{"formula": "Co2Ni4Si3", "sg": "Pnma", "case": "substrate: Fe(110)", "xc": "r2SCAN meta-GGA", "ε_misfit on Fe(110) (best simple lattice match) [%]": 18.2, "MCIA on the iron (110) substrate for mismatch up to 2% [Å²]": 35}